DFT results

r2SCAN+rVV10 with HSE06 band edges gives KCl (110) (Fm-3m)/CaF2 (110) (Fm-3m) a barrier height for holes going from the film to the substrate of 2.18 eV and a barrier height for electrons going from the substrate to the film of -0.720 eV.